Calculated properties

Sc3RhC4 (space group C2/m), (001) surface, ending in 2 C over 2 Sc, 2 C and Rh and, on the other side, ending in Rh over Sc by DFT (r2SCAN) => average surface energy of the two slab faces 1.86 J/m², mean direction-averaged surface stress (tensile positive) 0.0 N/m